Simulation summary

## I/Si(100)-(2×1) with I-Si-Si-I dimers, etch step (*Si)2(*SiI)SiI + MeOH(g) → (*Si)2(*SiI)Si(OCH3) + HI(g) (MeOH replacing I), 1.18 nm² slab model
r2SCAN+rVV10 results
remark: not checked against measurements; includes the strain of a crowded layer
adsorption energy before reaction (negative if bound): -0.25 eV
reaction energy (from the separated reactants to the separated products): 0.02 eV
reaction energy (from the separated reactants to the separated products, at the best site found): -0.07 eV